La3Zr7Ir4 intermetallic (space group #12) by r²SCAN -> width of hyperbolic range 0.00 eV, mean interband ε2 from 800 to 2500 nm 46
francium potassium silver antimonide FrK2Ag3Sb2 (space group #166) by r²SCAN+rVV10 -> field gradient Vzz (Ag) -17.3 ×10²¹ V/m², field gradient's asymmetry (Ag) 0.07, field gradient Vzz (Sb) 6.28 ×10²¹ V/m², field gradient's asymmetry (Sb) 0.00, quadrupole coupling size (Sb) 82.5 MHz, highest NQR line (Sb) 24.8 MHz